compound, system, functional, remark, "relaxed depth of the Xe that stays, relative to the highest host atom, positive downward [Å]", distance from the Xe that stays to the nearest Si atom (after relaxing) [Å], "N_broken, slab bonds still broken between remaining atoms after relaxing", number of bonds created between the surviving slab atoms after relaxation
"Si(100)-(2×1), with one Cl on each dimer atom", "one impact of a neutral 25 eV Xe atom, incident along the normal, on a line that passes 1.91 Å from Si 1.2 Å below the top and 0.14 Å from Si 2.5 Å below the top, slab at 0 K", r²SCAN molecular dynamics, "not checked against measurements; not converged with the k-mesh; a longer run might end differently; one trajectory, not a mean", 0.7, 2.70, 2, 1